First-principles data

Within r2SCAN meta-GGA, TlFeO2 (space group R-3c) is found to have a ΔH_f of -1.35 eV per atom.

Rb3SbO4 (space group I-42m) was studied in r2SCAN meta-GGA, where its ΔH_f equals -1.65 eV per atom.

Within r2SCAN meta-GGA, ScVN2 (space group P6_3/mmc) is found to have a ΔH_f of -1.70 eV per atom.

Within r2SCAN+rVV10, Ca3MgSe4 (space group P4/mmm) is found to have a ΔH_f of -2.09 eV per atom.

TlSb2O6 (space group P-31m) was studied in r2SCAN meta-GGA, where its ΔH_f equals -1.38 eV per atom.

Within r2SCAN meta-GGA, Sm2Co15Ga2 (space group R-3m) is found to have a ΔH_f of -0.07 eV per atom.

HfTaO4 (space group C2/m) was studied in r2SCANh, where its ΔH_f equals -3.28 eV per atom.

When B2O3 (phase not stated) is measured, the formation enthalpy is -1272.8 kJ/mol, or -2.6383 eV/atom (298 K, crystalline). Within HSE06 hybrid DFT, B2O3-II is found to have a ΔH_f of -2.47 eV per atom.

In experiments on V2O3 (R-3c), the formation enthalpy is -296 kcal/mol (298 K). Within DFT (PBE), V2O3 (space group Cmc2_1) is found to have a ΔH_f of -2.06 eV per atom.

ThOSe (space group P4/nmm) was studied in r2SCAN+rVV10, where its ΔH_f equals -3.27 eV per atom.

GdCu4Al8 (space group I4/mmm) was studied in r2SCAN meta-GGA, where its ΔH_f equals -0.34 eV per atom.

In the lab, MnS (amorphous) shows a formation enthalpy of -51.1 kcal/mol (298 K, precipitated). Within r2SCAN+rVV10, MnS (space group P4/nmm) is found to have a ΔH_f of -1.02 eV per atom.

FeRe3O12 (space group Fd-3) was studied in r2SCAN+U, where its ΔH_f equals -1.76 eV per atom.

DyNiGa (space group Pnma) was studied in DFT (PBE), where its ΔH_f equals -0.65 eV per atom.

Zr2CoAl3 (space group R-3m) was studied in DFT (PBE), where its ΔH_f equals -0.52 eV per atom.

CsCr4O8 (space group I4/m) was studied in r2SCAN+U, where its ΔH_f equals -2.13 eV per atom.

Within DFT (PBE), Be3Cd2Si5P10 (space group C2) is found to have a ΔH_f of -0.27 eV per atom.

Ca3Ni5Ga (space group P-1) was studied in r2SCAN meta-GGA, where its ΔH_f equals -0.23 eV per atom.

Within r2SCANh, CsLu3O5 (space group C2/m) is found to have a ΔH_f of -3.34 eV per atom.

Within r2SCAN+rVV10, Tl2YAuTe3 (space group P-1) is found to have a ΔH_f of -0.76 eV per atom.

Sc2TaGa2 (space group I4_1/amd) was studied in DFT (PBE), where its ΔH_f equals -0.47 eV per atom.

NaMoSi2O6 (space group I4/m) was studied in r2SCAN meta-GGA, where its ΔH_f equals -2.57 eV per atom.

As measured, Ag2S (acanthite, P21/c) has a formation enthalpy of -32.6 kJ/mol, or -0.113 eV/atom (298.15 K). Ag2S (space group P42_12) was studied in r2SCAN+D4, where its ΔH_f equals -0.10 eV per atom.

Cs2SrSn4Se10 (space group P1) was studied in r2SCAN+rVV10, where its ΔH_f equals -0.84 eV per atom.

Within r2SCAN meta-GGA, Gd2Ir2CuSi3 (space group Amm2) is found to have a ΔH_f of -0.99 eV per atom.

Within HSE06 hybrid DFT, Zn2NBr (space group Pna21) is found to have a ΔH_f of -0.47 eV per atom.

BeZrN2 (space group Pnma) was studied in r2SCAN meta-GGA, where its ΔH_f equals -1.52 eV per atom.

Within r2SCAN+D4, (PH3S)(PH3Se) (space group P1) is found to have a ΔH_f of -0.05 eV per atom.

Y2NiMnO6 (space group P2_1/c) was studied in r2SCAN+U, where its ΔH_f equals -2.87 eV per atom.

NaU2Cl6 (space group P-3) was studied in r2SCAN meta-GGA, where its ΔH_f equals -2.09 eV per atom.

In experiments on Ce2O3 (P-3m1), the formation enthalpy is -1796.2 kJ/mol (298 K). A-type Ce2O3 was studied in r2SCAN+U, where its ΔH_f equals -3.77 eV per atom.

Within DFT (PBE), GdPt5 (space group F-43m) is found to have a ΔH_f of -0.61 eV per atom.